The reaction C4H12NSi* + H2O → C4H13NOSi + H* at a full inhibitor layer of bis(dimethylamino)dimethylsilane (bound by SiMe2(NMe2)2 + H* → SiC4H12N* + C2H7N; 2.0 per nm²) on beta-Si<sub>3</sub>N<sub>4</sub> (0001) with 6.0 OH and 6.0 NH groups per nm² (1.50 nm² periodic slab model) was studied in rev-vdW-DF2//r²SCAN+rVV10 (remark: r2SCAN+rVV10 missed its lab check on layers' densities and losses; the slab has a lower form), where its activation barrier relative to the adsorbed state equals 1.46 eV, its transition-state energy referenced to the reactants at infinite separation equals 1.09 eV, its reaction energy from the separated reactants to the adsorbed products equals -0.36 eV, its overall reaction energy, separated reactants to separated products equals 0.57 eV and its energy cost of desorbing the volatile by-product equals 0.94 eV.

The reaction O-H* + O-Si(OEt)3* → (O)2Si(OEt)2* + EtOH (later ligand exchange; following O-H* + Si(OEt)4 → O-Si(OEt)3* + EtOH; the grafted Si is bonded to one O of the surface) on amorphous SiO2 with 4.1 OH per nm² (1.45 nm² cell) was studied in HSE06-D3(BJ)//r²SCAN+rVV10 (remark: r2SCAN+rVV10 missed its lab check on barriers; one patch of a glass that a learned potential made), where its activation energy equals 1.32 eV and its reverse activation energy from the adsorbed products equals 0.67 eV.

Within rev-vdW-DF2//r²SCAN+rVV10, the reaction Si-H* + Ru(EtCp)(dmpd) → Si-Ru(dmpd)* + EtCpH (with further changes of bonds; Ru(EtCp)(dmpd) = (2,4-dimethylpentadienyl)(ethylcyclopentadienyl)ruthenium) on Si(100)-(2×1) with two H per dimer, one on each dimer atom (1.18 nm² periodic slab model) (remark: r2SCAN+rVV10 missed its lab check on barriers; a lower path may exist; crowded by its periodic images; the saddle covers only part of the step) is found to have an activation barrier relative to the adsorbed state of 1.59 eV.

Within HSE06-D3(BJ)//r²SCAN+rVV10, the reaction O-H* + PH2(tBu) → O-PH(tBu)* + H2 (PH2(tBu) = (tert-butyl)phosphine) on amorphous Al<sub>2</sub>O<sub>3</sub> with 7.2 OH per 100 Å² of surface (1.11 nm² periodic slab model) (remark: r2SCAN+rVV10 missed its lab check on barriers; a lower path may exist; one patch of a glass that a learned potential made; the slab has a lower form) is found to have an activation barrier relative to the adsorbed state of 2.65 eV and a transition-state energy referenced to the reactants at infinite separation of 1.59 eV.

The reaction O-H* + SiMe3(NMe2) → O-SiMe3* + HNMe2 (SiMe3(NMe2) = (dimethylamino)trimethylsilane) on Si0.5Ge0.5(100), with OH on each dimer's Si and H on its Ge, on alternate sides of the row (1.22 nm² periodic slab model) was studied in r²SCAN+rVV10 (remark: this method missed its lab check on barriers; one random arrangement of the alloy), where its activation barrier relative to the adsorbed state equals 0.49 eV and its transition-state energy referenced to the reactants at infinite separation equals -0.38 eV.

The reaction SiH4(g) → SiH3* + H* (dissociative adsorption) at the two atoms of one dimer (bare As and bare As) on bare GaAs(001)-c(4×4) (β structure) (dimer located midway along its block, lateral cell area 1.28 nm²) was studied in rev-vdW-DF2//r²SCAN+rVV10 (remark: r2SCAN+rVV10 missed its lab check on barriers), where its E<sub>a</sub> from the adsorbed state equals 1.61 eV, its apparent barrier referenced to separated reactants equals 1.39 eV and its overall activation energy, largest rise from any state to a later one equals 1.61 eV.